compound & space group & system & functional & result \\
\hline
K2NaCl3 & P-3m1 & +1.2% biaxial strain in the (0001) plane & GW (G₀W₀@PBE) & theoretical E$_{gap}$ 7.79 eV \\
Sn5Ge11 & Pmm2 & - & PBEsol & cell parameter a 4.208 Å; lattice parameter b 16.85 Å; lattice constant c 5.954 Å; ρ 5.477 g/cc; average nearest-neighbour interatomic distance 2.515 Å; smallest first-neighbour distance of tin 2.625 Å \\